| Compound | Symmetry | System | Method | Remark | Electron effective mass [electron masses] |
|---|---|---|---|---|---|
| hexagonal GaY5N6 | P-6m2, No. 187 | - | r²SCAN | - | 0.39 |
| hexagonal Be3PbO4 | P-62c, No. 190 | - | GGA-PBE | - | 1.58 |
| PbCdO2 | - | 2D form, under an in-plane biaxial strain of -2% | rev-vdW-DF2 | - | 0.95 |
| Sc3AlN4 | P-43m | -0.75% uniaxial strain along [110] | GGA-PBEsol | - | 0.49 |
| tetragonal NbScO4 | P-4m2, No. 115 | - | GLLB-SC | doubtful | 0.94 |
| trigonal InPO4 | P3_121, No. 152 | strained +4.5% in shear between [1-100] and [11-20] | r2SCAN+rVV10 | - | 0.48 |
| orthorhombic Sn3Ti2O10 | Cmmm, No. 65 | strained +4.5% in shear between [001] and [010] | GGA-PBE | - | 0.76 |
| trigonal ZnHgPbTe3 | P3m1, No. 156 | - | PBE+D3 | - | 0.12 |
| Ge3Sn3N8 | R-3m | +2% biaxial strain in the (11-20) plane | GGA-PBEsol | doubtful: the gap is so narrow that the bands may be inverted | 0.11 |
| trigonal Pb3SSeTe | P3m1, No. 156 | - | LDA | - | 0.13 |
| tetragonal Al2GaInN4 | P-42m, No. 111 | under uniaxial strain of +1.6% in the [001] direction | GLLB-SC | - | 0.23 |
| trigonal InLiTe2 | P3m1, No. 156 | - | LAK | - | 0.12 |